{"compound": "RbCrCl3", "space_group": "P63/mmc", "method": "GGA-PBE", "mean atomic volume [A^3/atom]": 27.3}